Compound & Symmetry & System & Method & Result \\
\hline
YCo$_2$P$_2$(100) surface & P4/nmm, #129 & film 5.8 angstroms in thickness & PBEsol+DMFT & largest screened d-shell local moment in the paramagnetic phase 0.455 Bohr magnetons; max. d-shell μ$_{inst}$ 1.478 Bohr magnetons; mass enhancement m*/m 1.489 \\
Hf$_2$TiCu$_4$Si$_4$ & Immm, #71 & - & GGA-PBEsol & enthalpy of formation -0.54 eV atom⁻¹ \\
Bi3S4 & R-3m & sheet, 2 layers & r²SCAN+D3(BJ) & nearest-neighbor distance averaged over all atoms 2.780 Å; thickness between the outermost atoms 21.58 Å; mean layer spacing 12.16 Å \\
PtPd$_2$Ge$_4$(11$\bar{2}$0) surface & R$\bar{3}$m, #166 & film 5.9 angstroms in thickness & r²SCAN & electronic DOS in a window of about ±0.2 eV centered on the Fermi energy 0.356 states/eV per atom \\